First-principles data

SnPbK2As2 (P3m1, No. 156), neutral arsenic on the tin site, 24-atom cell by DD-r²SCANH (remark: doubtful: the k-mesh, or the interpolation on it, may be too coarse) → net magnetic moment of the simulation cell (spin only) 0.500 μB, maximum site-projected spin moment 0.076 μB
Mg3Zn5S8 (P3m1), neutral S interstitial, 48-atom cell, from the pure elements by rVV10 (remark: doubtful: it includes the strain energy of another functional's geometry) → ΔE<sub>f</sub> 1.83 eV
TaPtSSe3 (P3m1) by HSE06+D3(BJ) → density of states within about 0.4 eV of the Fermi energy 0.251 states/eV per atom
CdTe (Pnma) by DFT (LDA) (remark: doubtful: it includes the strain energy of another functional's geometry) → enthalpy of formation -0.22 eV per atom [measured: CdTe (zincblende, F-43m): formation enthalpy -22.1 kcal/mol]